DFT results

Calculations on Mg2Sn2GeO8 (space group C2/m) with TPSS yield an electron effective mass of 0.29 m_0.

With PBE+D3, we obtain for InAl2GaO6 (indium aluminum gallium oxide) (space group R3) (+2% biaxial strain parallel to (0001)) an electron effective mass of 0.28 m_0.

With LDA, we obtain for Mo4S3Se4Te (space group Pm) (remark: doubtful) an electron effective mass of 0.77 m_0.

Calculations on monoclinic lithium zirconium oxide (+1% (001) biaxial strain, out-of-plane dimension fixed) with RPBE yield an electron effective mass of 0.79 m_0.

Calculations on CsTlCl3 (cesium thallium trichloride) (space group Fm-3m) (+1% uniaxial deformation along [110]) with r²SCAN (remark: doubtful) yield an electron effective mass of 0.31 m_0.

Calculations on Mo2W2SeTe7 (space group Pm) with rev-vdW-DF2 (remark: doubtful) yield an electron effective mass of 0.51 m_0.

With SCAN, we obtain for h-BN (space group P63/mmc) (+1.5% biaxial strain in the (0001) plane) an electron effective mass of 0.53 m_0.

Calculations on SrPbSn2O6 (strontium lead tin oxide) (space group Amm2) with PBE yield an electron effective mass of 0.23 m_0.

Calculations on YScInN3 (yttrium scandium indium nitride) (space group P3m1) (+3% [11-20]/[1-100] shear strain) with PBE (remark: doubtful) yield an electron effective mass of 0.47 m_0.

With r²SCAN, we obtain for ScPb2TaO6 (space group Pmm2) (-3% uniaxial strain along [100]) an electron effective mass of 0.35 m_0.

With PBE, we obtain for Na2TeO3 (sodium tellurate(IV)) (space group Pma2) (+1.5% strain along [100], no Poisson relaxation) an electron effective mass of 1.02 m_0.

With PBEsol, we obtain for MgZn2O3 (space group P63mc) (at 12 GPa) an electron effective mass of 0.23 m_0.

With PBEsol+U, we obtain for NiBi2SnO6 (nickel bismuth tin oxide) (space group R3) an electron effective mass of 0.76 m_0.

With PBEsol, we obtain for ferroelectric LiNbO3 (space group R3c) (-2% uniaxial strain along [11-20]) (remark: doubtful) an electron effective mass of 1.20 m_0.

With PBEsol, we obtain for YAlPAs (space group R3m) an electron effective mass of 0.57 m_0.

With PBEsol, we obtain for YGa2Al3N6 (space group Cm) an electron effective mass of 0.25 m_0.

Calculations on Li5PS4Cl2 (space group Amm2) (+1% biaxial strain in the (001) plane) with PBE yield an electron effective mass of 1.29 m_0.

Calculations on Sc2In2Al3N7 (scandium indium aluminum nitride) (space group R3m) (-1% biaxial strain parallel to (0001)) with r²SCAN yield an electron effective mass of 0.58 m_0.

With optB88-vdW, we obtain for ScN (space group P63/mmc) (+0.75% biaxial strain in the (0001) plane) an electron effective mass of 0.37 m_0.

Calculations on WO2 (space group P63/mmc) with optB88-vdW yield an electron effective mass of 0.56 m_0.

Calculations on LiAlBr4 (lithium aluminum tetrabromide) (space group P-4m2) with PBE+D3 yield an electron effective mass of 0.19 m_0.

With PBEsol, we obtain for Ga2AlSb3 (space group I-4m2) an electron effective mass of 0.03 m_0.

With RPBE, we obtain for Mg3PbS2Se2 (space group Cmmm) an electron effective mass of 0.21 m_0.

With r²SCAN, we obtain for W2MoO9 (space group Cmmm) (-0.75% biaxial strain in the (001) plane) (remark: doubtful) an electron effective mass of 0.26 m_0.

With vdW-DF-C09, we obtain for K2TaNbO6 (potassium tantalum niobium oxide) (space group P4mm) (+2% (001) biaxial strain, out-of-plane dimension fixed) (remark: doubtful) an electron effective mass of 0.40 m_0.

When ZnS (hexagonal (C6v)) is measured, the electron mass is 0.28 m_e (single crystal). With PBEsol, we obtain for 24R-ZnS (space group R3m) an electron effective mass of 0.17 m_0.

Calculations on MgPbSSe (space group P3m1) with LDA yield an electron effective mass of 0.41 m_0.

With r²SCAN, we obtain for YIn2N3 (yttrium indium nitride) (space group C2/c) (-1.5% biaxial strain parallel to (001)) an electron effective mass of 0.16 m_0.

With r²SCAN, we obtain for Ca2ZrSnO6 (space group P4/mmm) an electron effective mass of 0.38 m_0.

With RPBE, we obtain for InGaAlN3 (space group Imm2) (remark: doubtful) an electron effective mass of 0.26 m_0.

With r²SCAN, we obtain for Cd5PbS6 (cadmium lead sulfide) (space group Cm) an electron effective mass of 0.31 m_0.

Calculations on MnTiO3 (manganese metatitanate) (space group R3c) with PBE (remark: doubtful) yield an electron effective mass of 2.54 m_0.